Calculated properties

## cubic tantalum mononitride in Fm$\bar{3}$m
PBEsol + non-self-consistent spin-orbit coupling on rescaled r2SCAN geometries results
remark: not checked against measurements
bulk ballistic conductance per unit area along [1$\bar{1}$0] at room temperature: 1.58 ×10¹⁵ S/m²

## cubic AlSc in Pm$\bar{3}$m
PBEsol on rescaled r2SCAN geometries results
remark: not checked against measurements
bulk ballistic conductance per unit area along [110] at room temperature: 0.381 ×10¹⁵ S/m²